{"compound": "Mg3AuAg2", "system": "film, in (101) orientation,, approx. thickness: 9 Å, orientation: {310} (parent cubic basis), substitution: Li for outermost Ag", "method": "TM", "mean density of states in a window of roughly ±0.2 eV centred on EF [states/eV per atom]": 0.409}
{"compound": "orthorhombic CaNbBi2O8", "space_group": "Cmmm, orthorhombic", "system": "(010) facet, thickness t = 3.6 Å", "method": "HSE06", "mean density of states in a window of roughly ±0.2 eV centred on EF [states/eV per atom]": 0.475}
{"compound": "K2HOCl", "space_group": "P21/m", "system": "(010) surface, 8.3 Å film", "method": "HSE06", "calculated minimum direct energy gap [eV]": 4.895}
{"compound": "tetragonal MgSnN2", "space_group": "I-42d, tetragonal", "system": "(110) facet, thickness t = 3.4 Å", "method": "TPSS", "remark": "doubtful: it includes the strain energy of another functional's geometry", "surface energy [J/m²]": 1.50}
{"compound": "HMnOCl", "space_group": "Cmc21", "system": "Zn substituting for Mn, 1 in 8", "method": "r²SCAN", "unit-cell parameter a [Å]": 3.474, "b lattice parameter [Å]": 6.005, "lattice constant c [Å]": 10.30, "average distance from the dopant site to its 3 nearest neighbors [Å]": 2.090, "relative change in mean atomic volume [%]": -0.836}
{"compound": "TaNb2W2Mo", "system": "film, in (100) orientation,, film thickness ~10 Å, plane indexed on the ordered lattice, Co replacing the outermost Mo atoms", "method": "r²SCAN", "net spin moment [μB/atom]": 0.14}
{"compound": "monoclinic YTiSi2O7", "space_group": "C2, monoclinic", "system": "neutral Si-site vacancy, 33-atom simulation cell", "method": "HSE06", "calculated largest spacing between adjacent energy levels near the Fermi level [eV]": 3.037, "calculated E_LUMO − E_HOMO [eV]": 2.221, "net spin magnetic moment per cell [Bohr magnetons]": 1, "highest spin magnetic moment among all atomic sites [Bohr magnetons]": 0.698}
{"compound": "cubic MgZrPd2", "space_group": "Fm-3m, cubic", "system": "(110) facet, thickness t = 6.9 Å", "method": "HSE06", "remark": "doubtful: it includes the strain energy of another functional's geometry", "surface energy [J/m²]": 1.37}
{"compound": "CeAl", "system": "film, in (110) orientation,, about 9 Å thick, with yttrium in place of the outermost cerium", "method": "PBEsol", "mean nearest-neighbour distance [Å]": 2.832, "distance between the outermost atomic planes [Å]": 7.262, "separation between a replacement atom and the closest atom in the rest of the thin film [Å]": 3.019}
{"compound": "V", "system": "(111) film, about 8 Å thick, with W for the outermost V", "method": "rVV10+SOC", "E_vac − EF [eV]": 4.44}
{"compound": "rhombohedral KCd2Zn2As3", "space_group": "R-3m, rhombohedral", "system": "(11-20) facet, thickness t = 8.4 Å", "method": "HSE06", "VBM depth below vacuum [eV]": 4.40}
{"compound": "VNiGa", "space_group": "I4mm", "system": "(110) surface, 7.5 Å film", "method": "r²SCAN", "mean density of states in a window of roughly ±0.2 eV centred on EF [states/eV per atom]": 0.894}
{"compound": "orthorhombic TaW3S8", "space_group": "Imm2, orthorhombic", "system": "neutral W-site vacancy (site 1 of 2), 24-atom simulation cell", "method": "optB88-vdW", "mean density of states in a window of roughly ±0.4 eV centred on EF [states/eV per atom]": 0.384}
{"compound": "NaLuRuH6", "space_group": "F-43m", "system": "neutral Na vacancy, 36-atom cell, from the pure elements", "method": "MACE-MPA-0+D3(BJ) (machine-learned potential)", "formation enthalpy [eV]": 2.21}
{"compound": "trigonal AlB5N6", "space_group": "P3m1, trigonal", "system": "Si incorporated on the B sublattice (site 3 of 5), x_Si = 20%", "method": "TPSS", "remark": "doubtful", "net spin magnetic moment per cell [Bohr magnetons]": 0.090, "highest spin magnetic moment among all atomic sites [Bohr magnetons]": 0.013}
{"compound": "tetragonal U2Co2In", "space_group": "P4/mbm, tetragonal", "system": "(100) facet, thickness t = 3.7 Å", "method": "PBEsol", "E_vac − EF [eV]": 3.44}
{"compound": "orthorhombic IrAgGe2", "space_group": "Pmn21, orthorhombic", "method": "MACE-MPA-0 (machine-learned potential)", "frequency of the lowest Γ-point optical mode (negative values denote imaginary frequencies) [1/cm]": 60.76}
{"compound": "triclinic W2NCl8", "space_group": "P-1, triclinic", "method": "BEEF-vdW", "mean density of states in a window of roughly ±0.4 eV centred on EF [states/eV per atom]": 0.595}
{"compound": "monoclinic CoNi2", "space_group": "C2/c, monoclinic", "system": "(010) facet, thickness t = 11.0 Å", "method": "MEAM (force field)", "surface energy [J/m²]": 2.03}
{"compound": "tetragonal CaMg4Pd2", "space_group": "P42/mnm, tetragonal", "method": "PBEsol", "remark": "without LO-TO splitting", "maximum zone-center phonon frequency (no LO-TO splitting) [1/cm]": 332}
{"compound": "monoclinic Ca3V2O8", "space_group": "C2/m, monoclinic", "system": "Nb incorporated on the vanadium sublattice, substituted fraction x = 1/8", "method": "WC", "remark": "doubtful: it includes the strain energy of another functional's geometry", "energy of substitution [eV]": 0.00}
{"compound": "monoclinic BaH2O7Cl2", "space_group": "C2/c, monoclinic", "system": "Se incorporated on the Cl sublattice, substituted fraction x = 1/4", "method": "PBEsol+D3(BJ)", "calculated largest spacing between adjacent energy levels near the Fermi level [eV]": 4.452, "calculated E_LUMO − E_HOMO [eV]": 0.600}
{"compound": "Ca2PdZn3Al4", "space_group": "P-4m2", "system": "neutral Al vacancy (site 1 of 3), 30-atom cell, from the pure elements", "method": "HSE06", "remark": "doubtful: it includes the strain energy of another functional's geometry", "formation enthalpy [eV]": 1.62}
{"compound": "CoAg2Cu3", "space_group": "P-3m1", "system": "(10-10) surface, 9.2 Å film", "method": "GAM", "remark": "doubtful: it includes the strain energy of another functional's geometry", "surface energy [J/m²]": 0.99}